{"formula": "ordered Sn₀.₂₅Si₀.₇₅C", "sg": "#156", "case": "-3% isotropic strain within the (0001) plane", "xc": "GFN1-xTB (tight binding)", "strain energy Es [meV per atom]": 34.66, "avg. in-plane stress (+ = tension) [GPa]": -16.48}
{"formula": "Al₇P₃As₂Sb₂", "sg": "#160", "case": "-3% isotropic strain within the (0001) plane", "xc": "SevenNet-0 (machine-learned potential)", "strain energy Es [meV per atom]": 17.10, "avg. in-plane stress (+ = tension) [GPa]": -3.833}
{"formula": "In₂BAlN₄", "sg": "#82", "case": "+2% isotropic strain within the (001) plane", "xc": "DFT (PBEsol)", "strain energy Es [meV per atom]": 6.215, "avg. in-plane stress (+ = tension) [GPa]": 4.437}
{"formula": "zirconium nitride bromide (ZrNBr)", "sg": "#59", "case": "+0.8% isotropic strain within the (001) plane", "xc": "r²SCAN+D3(BJ)", "strain energy Es [meV per atom]": 1.588, "avg. in-plane stress (+ = tension) [GPa]": 1.603}
{"formula": "Zn₃CdMg₂O₆", "sg": "#156", "case": "+2% biaxial strain parallel to (112̄0), zero out-of-plane strain", "xc": "MACE-MPA-0 (machine-learned potential)", "strain energy Es [meV per atom]": 9.102, "avg. in-plane stress (+ = tension) [GPa]": 6.576}
{"formula": "Be2Mn", "sg": "P63/mmc", "case": "+1.6% biaxial strain in the (0001) plane", "xc": "PET-MAD-S 1.6 (machine-learned potential)", "strain energy Es [meV per atom]": 4.992, "avg. in-plane stress (+ = tension) [GPa]": 5.912}
{"formula": "Au₅Sr", "sg": "#191", "case": "+1.5% strain along the [0001] axis, no transverse cell relaxation", "xc": "PET-OMat-S (machine-learned potential)", "strain energy Es [meV per atom]": 1.881, "σ (uniaxial, tension positive) [GPa]": 1.816}
{"formula": "wolframite-type ScTaO4", "sg": "P2/c", "case": "-1.5% biaxial strain in the (001) plane", "xc": "PET-MAD-S 1.6+D3(BJ) (machine-learned potential)", "strain energy Es [meV per atom]": 5.251, "avg. in-plane stress (+ = tension) [GPa]": -4.975}
{"formula": "WGeSiO₆", "sg": "#3", "case": "-1% isotropic strain within the (001) plane", "xc": "DFT (PBE)", "strain energy Es [meV per atom]": 1.577, "avg. in-plane stress (+ = tension) [GPa]": -1.324}
{"formula": "ordered Si₁.₅Ge₀.₅C", "sg": "#9", "case": "-1.2% isotropic strain within the (001) plane", "xc": "CHGNet 0.3.0 (machine-learned potential)", "strain energy Es [meV per atom]": 3.265, "avg. in-plane stress (+ = tension) [GPa]": -3.358}
{"formula": "ordered W₀.₂₅Mo₀.₇₅C", "sg": "#25", "case": "+0.8% isotropic strain within the (001) plane", "xc": "SevenNet-0 (machine-learned potential)", "strain energy Es [meV per atom]": 2.429, "avg. in-plane stress (+ = tension) [GPa]": 4.551}
{"formula": "Ga₅InAs₆", "sg": "#156", "case": "uniaxial [0001] strain of -1%", "xc": "DFT (PBEsol)", "strain energy Es [meV per atom]": 0.852, "σ (uniaxial, tension positive) [GPa]": -1.222}
{"formula": "AlBaSiH", "sg": "#156", "case": "+0.5% isotropic strain within the (0001) plane", "xc": "revPBE", "strain energy Es [meV per atom]": 0.344, "avg. in-plane stress (+ = tension) [GPa]": 0.650}
{"formula": "ordered Ga₀.₂Al₀.₈As", "sg": "#44", "case": "uniaxial [001] strain of -0.5%", "xc": "DFT (PBE)", "strain energy Es [meV per atom]": 0.136, "σ (uniaxial, tension positive) [GPa]": -0.366}
{"formula": "ScInN2", "sg": "Pm", "case": "+3% uniaxial strain along [100], other dimensions held", "xc": "DFT (PBEsol)", "remark": "doubtful", "strain energy Es [meV per atom]": 11.30}
{"formula": "La4HfTi3O14", "sg": "R-3m", "case": "-3.6% biaxial strain in the (0001) plane", "xc": "PET-MAD-S 1.6+D3(BJ) (machine-learned potential)", "strain energy Es [meV per atom]": 38.11, "avg. in-plane stress (+ = tension) [GPa]": -13.72}
{"formula": "ordered In₀.₅Al₀.₅N", "sg": "#122", "case": "+2.4% isotropic strain within the (001) plane", "xc": "DFT (PBEsol)", "strain energy Es [meV per atom]": 8.321, "avg. in-plane stress (+ = tension) [GPa]": 4.312}
{"formula": "ordered Ge₀.₂₅Si₀.₇₅", "sg": "#42", "case": "uniaxial [001] strain of -1.5%", "xc": "GFN1-xTB (tight binding)", "strain energy Es [meV per atom]": 1.194, "σ (uniaxial, tension positive) [GPa]": -1.060}
{"formula": "aluminium orthophosphate (AlPO₄)", "sg": "#82", "case": "+2% biaxial strain parallel to (001), zero out-of-plane strain", "xc": "PET-MAD-S 1.6 (machine-learned potential)", "strain energy Es [meV per atom]": 2.036, "avg. in-plane stress (+ = tension) [GPa]": 1.005}
{"formula": "Ag2Sn3", "sg": "P-3m1", "case": "-2% uniaxial strain along [11-20]", "xc": "PET-OMat-S (machine-learned potential)", "remark": "doubtful: it relaxed to a cell whose proportions differ from the given one's by over 8%", "strain energy Es [meV per atom]": 0.076, "σ (uniaxial, tension positive) [GPa]": -0.011}
{"formula": "clinopyroxene-type lithium metavanadate", "case": "uniaxial [001] strain of +3%", "xc": "PET-MAD-S 1.6 (machine-learned potential)", "strain energy Es [meV per atom]": 2.537, "σ (uniaxial, tension positive) [GPa]": 2.413}
{"formula": "tetragonal potassium chlorostannate", "case": "+3.6% isotropic strain within the (001) plane", "xc": "PET-OMAD-S (machine-learned potential)", "strain energy Es [meV per atom]": 3.203, "avg. in-plane stress (+ = tension) [GPa]": 0.474}
{"formula": "ordered Sn₀.₂₅Si₀.₂₅Ge₀.₅", "sg": "#156", "case": "+1.5% biaxial strain parallel to (0001), zero out-of-plane strain", "xc": "GFN1-xTB (tight binding)", "strain energy Es [meV per atom]": 4.455, "avg. in-plane stress (+ = tension) [GPa]": 1.868}
{"formula": "LaRu4P12", "sg": "Im-3", "case": "-0.5% biaxial strain in the (001) plane", "xc": "DFT (PBEsol)", "strain energy Es [meV per atom]": 0.898, "avg. in-plane stress (+ = tension) [GPa]": -1.766}
{"formula": "ordered Sc₀.₈Al₀.₂N", "sg": "#71", "case": "+2.4% isotropic strain within the (010) plane", "xc": "PET-MAD-S 1.6 (machine-learned potential)", "strain energy Es [meV per atom]": 16.73, "avg. in-plane stress (+ = tension) [GPa]": 9.743}
{"formula": "aluminum(III) oxide (Al₂O₃)", "sg": "#160", "case": "uniaxial [0001] strain of +1.6%", "xc": "PBE+D3", "remark": "doubtful", "strain energy Es [meV per atom]": 2.613, "σ (uniaxial, tension positive) [GPa]": 5.646}
{"formula": "ordered Cd₀.₂₅Hg₀.₇₅Te", "sg": "#115", "case": "strained +4.5% in shear between [100] and [001]", "xc": "PET-OMat-S (machine-learned potential)", "strain energy Es [meV per atom]": 4.793, "shear stress [GPa]": 0.913}
{"formula": "ordered In₀.₅Ga₀.₅N", "sg": "#156", "case": "+1% strain along the [0001] axis, no transverse cell relaxation", "xc": "GFN1-xTB (tight binding)", "strain energy Es [meV per atom]": 0.801, "σ (uniaxial, tension positive) [GPa]": 1.699}
{"formula": "wurtzite cadmium(II) selenide", "sg": "#186", "case": "strained +1.5% in shear between [112̄0] and [11̄00]", "xc": "bond-order (force field)", "strain energy Es [meV per atom]": 0.388, "shear stress [GPa]": 0.290}
{"formula": "monoclinic AlGaO₃", "case": "-2% isotropic strain within the (001) plane", "xc": "PET-MAD-S 1.6 (machine-learned potential)", "strain energy Es [meV per atom]": 10.00, "avg. in-plane stress (+ = tension) [GPa]": -8.237}
{"formula": "ordered Si₃.₅Ge₀.₅C₃", "sg": "#44", "case": "uniaxial [001] strain of -0.8%", "xc": "PET-OMat-S (machine-learned potential)", "strain energy Es [meV per atom]": 0.652, "σ (uniaxial, tension positive) [GPa]": -2.144}
{"formula": "ordered Sc₀.₂₅In₀.₇₅N", "sg": "#8", "case": "+0.8% isotropic strain within the (001) plane", "xc": "DFT (PBEsol)", "strain energy Es [meV per atom]": 1.112, "avg. in-plane stress (+ = tension) [GPa]": 1.582}